Calculated properties

GGA-PBEsol predicts that a (11-20) slab of tungsten monophosphide (No. 187) (film thickness 9.6 Å) has a surface energy of 2.67 J/m².
GGA-PBE gives ordered In0.4Ga0.4Al0.2P (No. 8) a computed largest gap near EF of 1.052 eV and a computed occupied-unoccupied gap of 1.052 eV.
GGA-PBE gives the (11-20) surface of Cs2AgGaCl6 (P-3m1) (14.8 Å film) an electron affinity χ of 3.38 eV.
SevenNet-l3i5 (machine-learned potential) gives a neutral S vacancy (V_S) (site 2 of 2) in GeSSe (No. 156) (24 atoms per supercell, pure elements as reference) (remark: doubtful: it includes the strain energy of another functional's geometry) a defect formation enthalpy ΔHf of 0.88 eV.